Computed values

1. VMnPd6 in P4/mmm, No. 123, at 10 GPa: PBEsol+DMFT largest screened d-shell local moment in the paramagnetic phase 4.057 μ_B, maximum short-time (τ = 0) d-shell moment 4.140 μ_B
2. MgTaBi in P4/nmm, No. 129: PET-OMat-S (machine-learned potential) atomic volume 23 A^3/atom